CsNbO3 [Pm-3m] was studied in MACE-MPA-0 (machine-learned potential), where its energy difference ΔE with respect to the Amm2 phase equals 133.3 meV per atom.

Within SevenNet-0 (machine-learned potential), WSiC₂ [P4̄m2] is found to have a V/N of 11.5 Å3/atom.